DFT results

| compound | symmetry | case | functional | remark | result |
|---|---|---|---|---|---|
| SnPd6Nb | P4/mmm | neutral V_Nb center, 32 atoms per supercell | DFT-r2SCAN | - | density of states N(E) averaged over approximately EF ± 0.4 eV 0.354 states/eV per atom |
| two-layer pseudowollastonite (monocalcium silicate) | - | Zn_Si center (site 2 of 2), 1 out of 6 | DFT-PBEsol | - | total spin magnetic moment of the cell 2 μB; max. atomic spin moment ms 0.448 μB |
| Ga5P2Sb3 | R3m | (11-20) surface, 6.2 Å film | DFT-PBEsol | - | E_vac − E_VBM 4.90 eV |
| K2SBr6 | Fm-3m | - | DFT-PBEsol | - | V/N 29.3 Å^3/atom |
| Fe6B2Si | Immm | Co substituting for Fe (10-fold site), 1 in 24 | DFT-HSE06 | doubtful: it includes the strain energy of another functional's geometry | substitution energy -0.07 eV |
| CdGeBr4 | C2/m | 2D slab, 2-layer slab | HSE12s | - | calculated smallest valence-to-conduction band gap at the same k-point 3.758 eV |
| V5As3 | C2/c | Si substituting for As (next to 2 As and 8 V), 1 in 12 | DFT-r2SCAN | - | a-axis lattice constant 10.60 angstrom; unit cell dimension b 9.430 angstrom; c lattice constant 4.837 angstrom; doped-site bond distance d_avg, averaged over the 10 nearest neighbours 2.503 angstrom; relative change in mean atomic volume -0.803 % |
| V8Cr | I4/mmm | (100) surface, 13.3 Å film | HSE03 | - | calculated band-gap energy 0.00 eV |